| compound | system | method | shortest Al-Cu distance [Å] | Bader charge of the Al solute [e] | expansion normal to the boundary, relative to the clean one [Å] |
|---|---|---|---|---|---|
| Al-decorated Σ5 (310)[001] symmetric tilt GB in face-centred cubic Cu | substitutional (Cu replaced), solute loading 1.24 atoms per nm² | DFT-r2SCAN | 2.59 | 1.42 | 0.02 |